First-principles data

formula; symmetry; system; method; adsorption energy of H by RPBE [eV]
monoclinic As4S4; C2/c; (110) face; RPBE; 0.84